Simulation summary

[r²SCAN] Li5CoH8 [Cmmm]: shortest Co–H bond length = 1.53 Å, shortest Li–H bond length = 1.95 Å
[r²SCAN] Ag6 Ba2 La1 [P6/mmm]: unscreened Drude plasma energy = 3.79 eV, minimum unscreened plasma energy over polarizations = 2.77 eV, lowest volume plasmon energy Ep = 8.19 eV, LSPR quality factor −ε′/ε″ (λ = 633 nm) = 0.48, absorptance averaged over the solar spectrum in the opaque limit = 40 %, visible light transmission (VLT) through a 10 nm film = 40 %
[r²SCAN] NiIr2Ga3 [P4/mmm]: optical dielectric constant (real part, 633 nm) = -2.1, optical dielectric constant (imaginary part, 633 nm) = 15
[r²SCAN] In3 Na3 O8 Rh1 [R-3m]: mean Rh spin moment together with the spin it induces in its surroundings = 1 μB
[r²SCAN] Gd2 Mo1 O12 Se3 [P-1]: elastic modulus c11 = 154 GPa, elastic modulus c12 = 53.2 GPa, elastic modulus c13 = 39.2 GPa, elastic modulus c22 = 170 GPa, elastic modulus c23 = 31.6 GPa, elastic modulus c33 = 147 GPa
[r²SCAN] Mg1 Mo3 S4 [P-1]: energy above the convex hull = 0.0 meV atom⁻¹, cohesive energy (E_coh) = 4.79 eV per atom, mass density = 5.15 g cm⁻³
[r2SCAN+rVV10] Cs2 S4 Th1 Y1 [P2/m]: total DOS at the Fermi energy calculated with SOC = 0.42 per eV per atom
[r²SCAN] NaPt2Se3 [P63mc]: average electron effective mass = 0.49 m₀
[r2SCAN+rVV10] Sn4S5 [I4/m]: reflectance at a wavelength of 450 nm = 47 %, reflectance at a wavelength of 550 nm = 41 %, reflectance at a wavelength of 633 nm = 32 %, reflectance at a wavelength of 650 nm = 30 %
[r²SCAN] Ni2Zn3Ge [Fd-3m]: theoretical E_gap = 0.00 eV
[HSE06] LaTaN2S [P4mm]: theoretical E_gap = 1.62 eV
[r²SCAN] K4SiO4 [P21/c]: band-gap shift per unit pressure = 134 meV/GPa, theoretical volume deformation potential of the band gap aV = -5.13 eV, theoretical slope of the minimum direct gap vs. ln(V/V0) = -5.42 eV, bulk modulus = 38.2 GPa
[r²SCAN] Rh2 Sn4 Sr3 [C2/m] (remark: metallic, and in good metals electrons carry most of the heat): B/G ratio = 2.02, P-wave velocity VP = 3.73 km/s, transverse sound velocity = 2.04 km/s, vm = 2.27 km/s, Debye temperature θD = 225 K, amorphous limit of the lattice thermal conductivity = 0.48 W m-1 K-1
[r²SCAN] In2 Ni1 Pd9 [P4/mmm]: elastic modulus c11 = 201 GPa, elastic modulus c12 = 148 GPa, elastic modulus c13 = 155 GPa, elastic modulus c33 = 194 GPa, elastic modulus c44 = 77.5 GPa, elastic modulus c66 = 68.4 GPa
[r²SCAN] Ni1 Pt1 Sn2 Ti2 [Pm]: energy spacing of the two uppermost valence bands = 0.00 eV
[r2SCAN with spin–orbit coupling] bismuth tantalate [Pnc2]: valence-band spin splitting Δv = 51 meV, CB spin splitting = 300 meV
[r2SCAN+U] Cr1 Fe1 Ir1 O6 [P-31c]: saturation magnetization = 0.63 T, spin polarization ratio at the Fermi level = 100 %
[r²SCAN] LaCuGe [I41md]: optical dielectric constant (real part, 633 nm) = 4.1, optical dielectric constant (imaginary part, 633 nm) = 16
[r²SCAN] La3 Mn4 Sn4 [Immm]: logarithmic volume derivative of the magnetic moment = 0.36, bulk modulus = 65.3 GPa
[r²SCAN] ordered Ge0.4375Si0.5625 [P1]: theoretical Eg^dir = 0.73 eV
[r²SCAN] F5 Ga1 In2 [P4/mmm]: indium electric field gradient (Vzz) = 2.26 ×10²¹ V/m², electric field gradient asymmetry η at the indium nucleus = 0.31, magnitude of the In quadrupole coupling constant = 42.2 MHz, highest ν_NQR(In) = 6.98 MHz, gallium electric field gradient (Vzz) = 7.82 ×10²¹ V/m², electric field gradient asymmetry η at the gallium nucleus = 0.00
[r²SCAN] Gd1 In3 [Pm-3m]: average volume per atom = 24.8 Å³ per atom
[r²SCAN] Ni4 Sc3 Zn1 [R-3m]: B0 = 124 GPa
[r2SCAN+U+rVV10] C14H18N2Ni2O14 [P-1]: formation energy per atom = -0.72 eV per atom
[r2SCAN+U shifted to the HSE06 gap] Ca2CoTiO6 [P21/c]: theoretical onset energy in excess of the band gap Eg = 0.11 eV, E_onset (direct absorption, α = 10/μm) = 2.70 eV, optical absorption coefficient for vertical transitions at a wavelength of 589 nm = 0.00 per μm, ideal solar cell efficiency η (thickness L = 0.5 μm, direct absorption) = 11.4 %
[r2SCAN+rVV10] Rb2PrPmSe4 [P2/m]: average Bader charge of Rb = 0.79 e, average Bader charge of Pr = 1.90 e, average Bader charge of Pm = 1.89 e, average Bader charge of Se = -1.34 e
[r²SCAN] Be1 Cu2 S4 Si1 [I-42m]: theoretical slope of the minimum direct gap vs. ln(V/V0) = -4.11 eV, bulk modulus = 94.2 GPa
[r²SCAN] In1 Na1 O12 S3 Zn1 [R3c]: energy above the convex hull = 8 meV atom⁻¹, cohesive energy (E_coh) = 4.32 eV per atom, mass density = 3.37 g cm⁻³
[r²SCAN] Cu3 La2 Zn5 [Ibam]: average volume per atom = 18.2 Å³ per atom
[r²SCAN] Ag1 As2 Ga3 Se2 [P-4m2]: band center ε_4s − E_VBM of occupied As states = -11.25 eV, 4p-projected electron count per As site in the occupied bands = 3.6, band center ε_4p − E_VBM of occupied As states = -3.33 eV, 4p-projected electron count per Se site in the occupied bands = 4.6, band center ε_4p − E_VBM of occupied Se states = -3.14 eV
[r²SCAN] Ag2 O4 Zn1 [I41/a]: oxygen electric field gradient (Vzz) = -12.3 ×10²¹ V/m², electric field gradient asymmetry η at the oxygen nucleus = 0.39, magnitude of the O quadrupole coupling constant = 7.64 MHz, highest ν_NQR(O) = 2.23 MHz
[r2SCAN+U] Co2 O24 P6 Ti3 W1 [R3]: average Bader charge of Co = 1.47 e, average Bader charge of Ti = 2.39 e, average Bader charge of W = 2.23 e, average Bader charge of P = 3.91 e, average Bader charge of O = -1.49 e